{"compound": "zinc-blende SiC", "system": "Fe_{Si} center, M_tot = 3 μ_B at q = +1, M_tot = 4 μ_B at q = 0", "method": "DD-r2SCAN", "remark": "such barriers missed their lab check, and real ones can be far lower", "electron capture barrier from Marcus theory (initial charge state +1) [eV]": 2.27, "Marcus barrier for hole capture in charge state 0 [eV]": 0.14}
{"compound": "Eu-doped m-HfO2 (P21/c), 6.25 cat% Eu, with 1.56% compensating O vacancies", "system": "stress-free, Hf30Eu2O63 SQS supercell, one configuration", "method": "r2SCAN+rVV10", "mean net Bader charge of Eu [e]": 2.21}
{"compound": "thermal ALD of CuAl on Al/Cu-terminated η2-CuAl(001) (axes b < c < a) from Cu(hfac)2, then Al(CH3)2Cl, then H2", "system": "doses: 10 Pa for 2 s then 100 Pa for 10 s then 100 Pa for 10 s, with 5 s purges, hfac: hexafluoroacetylacetonate", "method": "a mean-field microkinetic model on rev-vdW-DF2 (worse than guessing on published processes)", "remark": "this model missed its lab check; the precursor already loosens a ligand as it lands; the model has no sink for the precursor's carbon, so any that stays limits growth; saturation is unsure, as dense layers rebuild the surface; no growth of CuAl, with solid Al2O3 favoured; that may be false, as this functional puts deposition too far uphill", "net number of Al atoms deposited per unit area per cycle at 100 °C [atoms/nm²]": 0.00, "net number of Cu atoms deposited per unit area per cycle at 100 °C [atoms/nm²]": 0.00, "net number of Al atoms deposited per unit area per cycle at 200 °C [atoms/nm²]": 0.00, "net number of Cu atoms deposited per unit area per cycle at 200 °C [atoms/nm²]": 0.00, "net number of Al atoms deposited per unit area per cycle at 400 °C [atoms/nm²]": 0.00, "net number of Cu atoms deposited per unit area per cycle at 400 °C [atoms/nm²]": 0.00}
{"compound": "Al1 Ti1", "space_group": "P4/mmm", "system": "L1₀ lattice, sheared in the [100] direction on the (001) plane, remaining stresses relaxed", "method": "r²SCAN", "remark": "run without spin, though a magnetic state lies lower at the highest stress; past the first instability in r2SCAN", "normal strain ε_n across the shear plane at γ = 21% [%]": 6.6, "normal strain ε_n across the shear plane at γ = 22% [%]": 7.1, "normal strain ε_n across the shear plane at γ = 22.8% [%]": 7.5, "normal strain ε_n across the shear plane at γ = 23.6% [%]": 8.0}
{"compound": "amorphous oxide of In and Zn in the atomic ratio 1:3", "system": "Zn atom (bonded to 3 O and 1 H; to 4 O without the defect; 1.68 Å from the defect) at an O vacancy holding one H (charge -1; as H on metal; the missing O was bonded to 1 In and 3 Zn; nearest metals In at 1.7 Å, Zn at 1.9 Å, Zn at 2.0 Å, Zn at 2.2 Å and Zn at 3.1 Å)", "method": "r²SCAN", "remark": "such values missed their lab check; a learned potential made the glass; it may ionize in a larger cell; metals trap two of the electrons, and in HSE06 such forms are almost never as stable as charge +1", "⁶⁷Zn quadrupolar coupling constant C_Q [MHz]": -18.9, "electric field gradient asymmetry parameter": 0.81}
{"compound": "orthorhombic-phase (100) Hf0.5Zr0.5O2 on top of a-SiO2", "system": "Si atom (bonded to 4 O at 1.59 to 1.82 Å; 2.9 Å from the defect's centre; 6.1 Å into the amorphous SiO2 from the other interface) at an O vacancy (charge +2; 4.6 Å into the amorphous SiO2 from the interface) in a stack", "method": "HSE06 ΔSCF", "remark": "atoms' shifts narrowly missed their lab check; one small model of the interface; the alloy is an ordered stand-in; atoms move off their sites; the frozen core made Si's shifts 12% too large in test molecules; not converged with the cell's size", "Si 2p binding energy shift with respect to the same atom without the defect [eV]": 1.52}
{"compound": "a-GeO2", "system": "reaction Ge-O + HBr → Ge-Br + H-O of one molecule with one Ge-O bond, one bond chosen as representative, 1.75 Å long, coordination 4 O at the attacked Ge and 2 Ge at the leaving O, angle at that O 135°", "method": "r2SCAN on r2SCAN+rVV10 geometries", "remark": "not checked against measurements; a learned potential made the glass", "pre-reaction complex (PRC) formation energy from the free gas molecule and the empty glass host [eV]": -0.20}
{"compound": "the reaction Ta((CH3)3CN)(HN(CH3)2)(N(CH3)2)(NH)* → Ta((CH3)3CN)(N(CH3)2)(NH)* + HN(CH3)2* on N-terminated ε-TaN(10-11)", "method": "optB88-vdW//rev-vdW-DF2", "remark": "this method puts whole depositions too far uphill", "Δ_rE for separately adsorbed species [eV]": -1.11}
{"compound": "a-LaAlO3", "system": "reaction La-O + HCl → La-Cl + H-O of one molecule with one La-O bond, one 2.6 Å bond taken as a low-product site, its attacked La bound to 7 O and its leaving O bound to 4 La at 97°, 113° and 126° to the bond", "method": "r2SCAN+rVV10", "remark": "this method missed its lab check on reaction energies; a learned potential made the glass; other bonds change too; the search is unsure in glasses with a metal; the molecule falls apart with no barrier", "ΔE_r with respect to the isolated gas molecule and the empty glass host (exothermic if < 0) [eV]": -1.58}
{"compound": "α-cristobalite SiO2(101) surface with 4.9 single silanol groups per nm²", "system": "band of the bend of CH bonded to two C and Hf (mixed with the Si-O stretch of OH bonded to Si; the 5th highest in wavenumber of 6 such; 5 modes per cell) at the reacting site after the step O-H* + HfCp2Cl2 → O-Hf(C5H5)2Cl* + HCl, 1.6 nm² surface cell", "method": "rev-vdW-DF2", "remark": "not checked against measurements; the product may have lower forms", "infrared intensity per cell for polarization perpendicular to the surface [km/mol]": 150}
{"compound": "Mg at the coincidence interface of Ru(0001) with O-terminated α-quartz SiO2(0001)", "system": "one solute atom per 0.82 nm², matched at 13:4 surface cells, rotated by 13.9°, SiO2 strained by -0.9% and -0.9%", "method": "r²SCAN", "remark": "not checked against measurements; an idealized interface, with no sites tried inside the SiO2; a lower, rearranged form isn't counted; the fracture surfaces are metastable; the bare oxygen-rich face may have a lower form", "E_seg^FS, solute from a bulk substitutional site in Ru to the Ru fracture surface (negative = binding) [eV]": -1.69}
{"compound": "aqueous Si(OH)3-OSi(OH)2F + HF + H3O⁺ reaction (Si–O cleavage, SiO2 cluster model)", "system": "1 M pre-complexed etchant, +3 explicit H2O, associative route", "method": "LC-ωPBE-D3(BJ)/SMD//B3LYP-D4", "remark": "this method missed its lab check; in ωB97M-V/SMD it lies below a neighboring minimum, so is no barrier from that side", "relative Gibbs energy of TS2 (hydrogen transfer, 25 °C, separated reactants as zero) [kJ/mol]": 44.8, "G(TS3, Si-O breaking + H transfer) − G(separated reactants) at 25 °C [kJ/mol]": 47.2}
{"compound": "the reaction Ni(CO)4* → Ni(CO)3* + CO* on Al-terminated NiAl(100)", "method": "optB88-vdW//rev-vdW-DF2", "remark": "this method puts whole depositions too far uphill", "Δ_rE for separately adsorbed species [eV]": -1.03}
{"compound": "amorphous oxide of In and Zn in the atomic ratio 1:5", "system": "In atom (bonded to 4 O and 2 H; to 5 O without the defect; 1.83 Å from the defect) at an O vacancy holding two H (charge 0; as two H on metals; the missing O was bonded to 2 In and 2 Zn; nearest metals Zn at 2.1 Å, Zn at 2.1 Å, In at 2.2 Å, In at 2.8 Å and Zn at 3.2 Å)", "method": "HSE06 on r2SCAN geometries", "remark": "such values missed their lab check, which had only other elements; a learned potential made the glass", "¹¹⁵In quadrupolar coupling constant C_Q [MHz]": 320}
{"compound": "amorphous Ga2O3", "system": "O atom (neighbours Ga at 1.85 Å (which has 4 O), Ga at 1.87 Å (4 O), Ga at 1.93 Å (4 O)), defect-free, melt-quenched sample 6, broadened by 1 eV, energy scale aligned to the experimental peak of ZnO", "method": "r2SCAN with a full core hole", "remark": "such values missed their lab check; a learned potential made the glass", "O K-edge absorption onset at a cross section of 0.25 Mb [eV]": 533.15, "O K-edge XAS intensity-weighted average energy (IWAE, 528–548 eV) [eV]": 538.77, "O K-edge XANES peak energy (peak 1 of 3) [eV]": 534.6, "O K-edge XAS peak position (peak 2 of 3) [eV]": 537.2, "energy of the 3rd of 3 peaks in the O K-edge XAS spectrum [eV]": 543.1}
{"compound": "reaction 5 MoH2Cp2(g) + 3 SiCl4(g) + 28/3 H2(g) → Mo5Si3(s) + 50/3 CH3CCH(g) + 12 HCl(g)", "method": "ωB97M-V with measured sublimation enthalpies and rev-vdW-DF2's formation energy of the solid", "remark": "this method missed its lab check", "ΔH_298K for the reaction [eV]": 22.92}